DFT results

* SiGeSe2S2 in P21, 2 + 2 superlattice: vdW-DF-C09 (remark: doubtful: it includes the strain energy of another functional's geometry) E<sub>form</sub> -0.5 eV per atom
* CoPtZr<sub>4</sub> in I422: r²SCAN a 6.519 Å, lattice parameter c 5.458 Å, ρ<sub>calc</sub> 8.863 g/cc, nearest-neighbor distance averaged over all atoms 2.770 Å, average distance from Pt to its 10 nearest neighbors 2.779 Å